Simulation summary

crystal  space group  case  functional  calculated Eg^dir [eV]
B5P2Bi2Sb  R3m  -1.2% biaxial strain in the (11-20) plane  DFT-HSE06  0.992